Q: What does PET-MAD-S 1.6+D3(BJ) (machine-learned potential) give for 2H-WSe2?
A: The bulk elastic modulus is 41 GPa.
Measurements on it find a bulk modulus of 72 GPa.

Task: estimate the PBEsol+D3(BJ) result for anatase (TiO2) (-1% biaxial strain in the (001) plane).
Answer: lowest Γ-point phonon frequency excluding acoustic modes (imaginary reported as negative) 149.8 cm⁻¹, mean clamped-ion dielectric constant 6.609, direction-averaged n(0) 2.571 and signed birefringence (nε − nω) -0.126
Experimentally, unstrained TiO2 (anatase, I41/amd) has an electronic permittivity of 6.25 (at 600 nm), a refractive index of 2.55 (in air) and a size of the birefringence of 0.0732 (at 589 nm, 298 K).